Calculated properties

We ran r2SCAN+rVV10 on a Pca2_1 HfO$_{2}$ (001) slab in vacuum (6 cation layers) (polar axis c, 1×2 cell, with 2 × (OH⁻ added on the positive face and H⁺ added on the negative face), doped with 1 La for Hf and 1 interstitial H per 52 Å² cell, dopants in the outermost cation layer at the polarization's positive face) (remark: not checked against measurements; includes a lasting rearrangement of the host) and found that its solution energy E$_{sol}$ referenced to h-La$_{2}$O$_{3}$, H$_{2}$O and m-HfO$_{2}$ is -1.992 eV per La.